{"compound": "CsRbLa2O4", "space_group": "P-6m2", "system": "(0001)-plane biaxial strain: -1.5%", "method": "revM11", "calculated band gap [eV]": 9.68}
{"compound": "LiTaIrIn", "space_group": "F-43m", "system": "at the lattice parameters of LiTaIrAl", "method": "r²SCAN50", "calculated band gap [eV]": 3.78}
{"compound": "hexagonal BN", "system": "at p = 8 GPa", "method": "GFN1-xTB (tight binding)", "calculated band gap [eV]": 4.04, "measured": "BN (h-BN, P63/mmc) at ambient pressure: band gap = 6.1 eV"}
{"compound": "3R-CuAlO2", "system": "[11-20] axis strained by +1.6%, remaining dimensions unchanged", "method": "r²SCAN", "calculated band gap [eV]": 2.20}